Simulation summary

[HSE] Al1 Ga5 Hf2 [Cmmm] (remark: doubtful: it includes the strain energy of another functional's geometry): alloy formation enthalpy from the I4/mmm parent compounds HfGa3 and HfAl3 = 17.63 meV atom⁻¹